DFT results

- CaMgO10Ti4 (#38), uniaxially strained by -1% along [001]: r2SCAN theoretical Eg 3.2 eV
- ordered Ba0.5Sr0.5TiSn2O6 (#107), under biaxial strain of +1% in the (001) plane: evGW0@r2SCAN theoretical Eg 3.4 eV